DFT results

We ran PET-OMat-S+D3(BJ) (machine-learned potential) on HgCd$_{3}$Se$_{2}$Te$_{2}$ in Amm2 and found that its formation energy is -0.4 eV per atom.
When PtAg3 in I4/mmm is calculated with HSE (remark: doubtful: it includes the strain energy of another functional's geometry), the formation energy is 0.0 eV per atom.
We ran PBEsol+D3(BJ) on La$_{4}$As$_{3}$N in Pm$\bar{3}$m (remark: doubtful: it includes the strain energy of another functional's geometry) and found that its formation energy is -1.3 eV per atom.
We ran DFT-LDA on Ga$_{2}$SbAs in Cmmm (remark: doubtful: it includes the strain energy of another functional's geometry) and found that its formation energy is -0.1 eV per atom.
We ran PET-OMat-S (machine-learned potential) on InPdCa$_{2}$ in P4/mmm (remark: doubtful: it relaxed to a cell whose proportions differ from the given one's by over 8%) and found that its formation energy is -0.6 eV per atom.
When Ga4B2As5Sb in P3m1 is calculated with optB88-vdW (remark: doubtful: it includes the strain energy of another functional's geometry), the formation energy is 0.0 eV per atom.
When ZrSbSe in Immm is calculated with PET-OMAD-S (machine-learned potential), the formation energy is -1.0 eV per atom.
When Rh$_{2}$PbSnBa$_{2}$Ge$_{4}$ in Amm2 is calculated with revTPSS (remark: doubtful: it includes the strain energy of another functional's geometry), the formation energy is -0.6 eV per atom.
When PtSSe in R$\bar{3}$m is calculated with MS1 (remark: doubtful: it includes the strain energy of another functional's geometry), the formation energy is -0.4 eV per atom.
We ran HSE06+D3(BJ) on TiTe$_{2}$ (titanium ditelluride) in P6$_{3}$mc (remark: doubtful: it includes the strain energy of another functional's geometry) and found that its formation energy is -0.8 eV per atom. Measurements on TiTe2 (P-3m1) find a formation enthalpy of -50.9 kcal/mol.
We ran vdW-DF3-opt2 on Zn$_{7}$S$_{3}$Te$_{2}$Se$_{2}$ in Imm2 (remark: doubtful: it includes the strain energy of another functional's geometry) and found that its formation energy is -0.7 eV per atom.
When Ta$_{3}$Ge$_{2}$ in P4/mbm is calculated with optPBE-vdW (remark: doubtful: it includes the strain energy of another functional's geometry), the formation energy is -0.2 eV per atom.
We ran r²SCAN on Ni$_{8}$PtFe$_{6}$Mn in I4mm and found that its formation energy is -0.1 eV per atom.
We ran r²SCAN on Zr4N in Cmce and found that its formation energy is -0.8 eV per atom.
We ran r2SCAN+SOC on Cu$_{3}$Pt$_{6}$W$_{2}$Mo in Cmmm (remark: doubtful: it includes the strain energy of another functional's geometry) and found that its formation energy is -0.3 eV per atom.
When AlGa$_{2}$AsTe$_{3}$ in Cm is calculated with MS0 (remark: doubtful: it includes the strain energy of another functional's geometry), the formation energy is -0.4 eV per atom.
We ran HSE on Al$_{5}$Ag$_{4}$ in I4/mmm (remark: doubtful: it includes the strain energy of another functional's geometry) and found that its formation energy is 0.0 eV per atom.
We ran vdW-DF-C09 on Mo$_{3}$TaSe$_{8}$ in P$\bar{6}$m2 (remark: doubtful: it includes the strain energy of another functional's geometry) and found that its formation energy is -0.7 eV per atom.
We ran r²SCAN on Bi$_{2}$ScSbSe$_{6}$ in Cm (remark: doubtful: it includes the strain energy of another functional's geometry) and found that its formation energy is -0.8 eV per atom.
When PtMgLiSb in F$\bar{4}$3m is calculated with rMS-RPBEl (remark: doubtful: it includes the strain energy of another functional's geometry), the formation energy is -0.6 eV per atom.
We ran GGA-PBEsol on AgCuNaPS$_{4}$ in I$\bar{4}$ and found that its formation energy is -0.5 eV per atom.
We ran HSE on Au$_{7}$InGe$_{2}$ in I4/mmm (remark: doubtful: it includes the strain energy of another functional's geometry) and found that its formation energy is 0.0 eV per atom.
We ran DFT-LDA on Mg$_{2}$TiO$_{4}$ (magnesium orthotitanate) in P4$_{1}$22 (remark: doubtful: it includes the strain energy of another functional's geometry) and found that its formation energy is -3.2 eV per atom. Experiment gives Mg2TiO4 (Fd-3m) a formation enthalpy of -2164 kJ/mol (298 K).
When SnPdZr in Pnma is calculated with GGA-PBEsol, the formation energy is -0.7 eV per atom.